Hf8C4N (space group R-3m)
functional: optB88-vdW
mean density of states in a window of roughly ±0.4 eV centred on E$_F$: 0.363 states/eV per atom

LiPbTeF (space group P4/nmm)
functional: PET-MAD-S 1.6 (machine-learned potential)
average volume per atom: 22.1 Å^3/atom

YMnNiGe$_2$(100) slab (space group I-4m2), slab thickness = 6.0 Å
functional: PBEsol+DMFT
largest lasting magnetic moment of any d shell in the paramagnetic regime: 3.589 μB
max. d-shell μ$_{inst}$: 3.715 μB

Y$_2$Sc$_2$CSb$_2$ (space group I4/mmm)
functional: PET-MAD-S 1.6 (machine-learned potential)
incompressibility: 73 GPa